| compound | space group | case | functional | remark | surface formation energy [J m⁻²] |
|---|---|---|---|---|---|
| K2TlBiSe3 | P2_13 | (201) surface plane | r2SCAN+rVV10 | - | 0.38 |
| CsCl-type TiRe | - | (221) surface plane | r²SCAN | - | 3.14 |
| CdZn4Te5 | P3m1 | (10-10) surface plane | r2SCAN+rVV10 | - | 0.36 |
| HgCd3TeSe3 | R3m | (11-20) surface plane | r2SCAN+rVV10 | - | 0.59 |
| Ti2TcSi2 | P4/mbm | (201) surface | r²SCAN | - | 2.05 |
| Cu2MgSnTe4 | I-42m | (001) surface plane | r2SCAN+rVV10 | may be polar | 0.88 |
| Ti3Al6Ge | Cmmm | (130) surface plane | GGA-PBEsol | - | 1.77 |
| Rh2WO6 | P42/mnm | (100) surface | r2SCAN+U | - | 1.64 |
| GaIr2O6 | P4_2/mnm | (210) surface plane | r²SCAN | - | 1.88 |
| W2MoN3 | P4/mmm | (100) surface | r²SCAN | - | 2.02 |
| Ti5Ge4 | Pnma | (031) surface | GGA-PBEsol | - | 1.97 |
| LaAg4Sc3S8 | P3m1 | (02-21) surface plane | r²SCAN | - | 0.46 |
| Mn3Fe2Ge3 | P63/mcm | (0001) surface | r²SCAN | - | 1.24 |
| SrCa(O2)2 | P4/mmm | (113) surface plane | r²SCAN | perhaps lowered by a distortion | 0.65 |
| PtRhO4 | P2/m | (10-1) surface plane | r²SCAN | - | 1.24 |
| SrNiO2 | P2_12_12_1 | (111) surface plane, NSP calculation | r²SCAN | may be polar | 1.24 |
| YZrRh2 | Amm2 | (013) surface | r²SCAN | - | 1.53 |
| Li3Ti7Ir7Cu3Ga3Sb4 | R3 | (11-20) surface plane | r²SCAN | may be polar | 1.70 |
| PdPt3Pb4 | P6_3/mmc | (30-31) surface plane | r²SCAN | - | 0.89 |
| Ca2Pd3Ag14 | R-3m | (10-10) surface plane | r²SCAN | - | 0.99 |
| Nb3CN4 | P4_2/n | (310) surface plane | r²SCAN | - | 0.05 |
| Ga3Al4Sb7 | Imm2 | (010) surface plane | r²SCAN | - | 0.56 |
| LaI2Cl | P2_1/m | (100) surface plane | r2SCAN+rVV10 | - | 0.17 |
| L10 AgSbTe2 | - | (111) surface plane | r2SCAN+rVV10 | perhaps lowered by a distortion | 0.40 |